- PtSnS$_4$ (P2/m): r²SCAN+rVV10 volume 21 Å3/atom